| Formula | Space group | Case | Theory | Result |
|---|---|---|---|---|
| Sr3La3Si4 | C2 | - | r2SCAN-L | density of states within about 0.4 eV of the Fermi level 0.643 states/eV per atom |
| TaWS2Se2 | R3m, No. 160 | - | r2SCAN+D3(BJ) | density of states within about 0.4 eV of the Fermi level 0.345 states/eV per atom |
| TaNbMoCr | F-43m, No. 216 | silver substituting for molybdenum, 1 out of 8 | HSE06 | density of states within about 0.4 eV of the Fermi level 0.700 states/eV per atom |
| Sr2Rh2GeSi | P4mm | Ca substituting for Sr (next to 4 Rh and 4 Si), 1 in 8 | r²SCAN | density of states within about 0.4 eV of the Fermi level 0.480 states/eV per atom |
| trichromium silicide (Cr3Si) | Pm-3n, No. 223 | - | mBEEF | density of states within about 0.4 eV of the Fermi level 0.640 states/eV per atom |
| AgSn2TeSe3 | R-3m | neutral Ag vacancy, 28-atom cell | HSE12s | density of states within about 0.4 eV of the Fermi level 0.319 states/eV per atom |
| PdAuNiSn2 | P3m1, No. 156 | bismuth substituting for tin (next to 3 Ni and 3 Pd), 1 out of 12 | rMS-RPBEl | density of states within about 0.4 eV of the Fermi level 0.374 states/eV per atom |
| WC-type NbN | P-6m2 | - | r²SCAN | density of states within about 0.4 eV of the Fermi level 0.125 states/eV per atom |
| CrIrGa2 | Fm-3m | - | r2SCAN+rVV10 | density of states within about 0.4 eV of the Fermi level 0.371 states/eV per atom; spin polarisation near the Fermi level 56.34 %; largest spin moment on one atom 3.374 μB |
| Ru4Pt | P63/mmc | - | v2-sregTM | density of states within about 0.4 eV of the Fermi level 0.952 states/eV per atom |
| WAl5 | P6322, No. 182 | molybdenum substituting for tungsten, 1 out of 6 | SCAN+rVV10 | density of states within about 0.4 eV of the Fermi level 0.195 states/eV per atom |
| ordered PdIn0.75Al0.25 | P4/mmm, No. 123 | neutral palladium-on-aluminum antisite defect, supercell size: 32 atoms | WC | density of states within about 0.4 eV of the Fermi level 0.374 states/eV per atom |
| V2MoCr | Fm-3m, No. 225 | neutral vanadium-on-molybdenum antisite defect, supercell size: 32 atoms | HSE12s | density of states within about 0.4 eV of the Fermi level 0.880 states/eV per atom |
| CoNi2Sb | P4/mmm | - | HSE06 | density of states within about 0.4 eV of the Fermi level 0.498 states/eV per atom |
| Mg15Sc | P-6m2, No. 187 | neutral missing magnesium atom (site 5 of 5), supercell size: 48 atoms | LDA | density of states within about 0.4 eV of the Fermi level 0.451 states/eV per atom |
| Y2AuZn7 | C222, No. 21 | - | r²SCAN | density of states within about 0.4 eV of the Fermi level 0.489 states/eV per atom |